DFT results

formula; case; theory; remark; result
gas-phase reaction Mo(CO)5 + SiH3NHSiH3 → MoH(N(SiH3)2)(CO)5; "second reactant: a molecular model of an imide bridge; surface modeled: silicon nitride"; ωB97X-D3(BJ); the path may end in a higher isomer of the product; "H···N separation in the product after cleavage of this bond 3.76 Å; product Mayer bond order for the broken hydrogen–nitrogen bond 0.02; Mayer bond order of the new Mo-H bond in the product 0.68"
the product complex of the gas-phase protolysis W((CH3)3CN)2(N(CH3)2)2 + HCOOH → W((CH3)3CN)2(N(CH3)2)(HCOO) + HN(CH3)2; singlet; ωB97X-D3(BJ); -; "H-N bond distance (bond that forms during the reaction) 1.02 Å; Mayer bond order of the H–N bond formed in the reaction 0.94"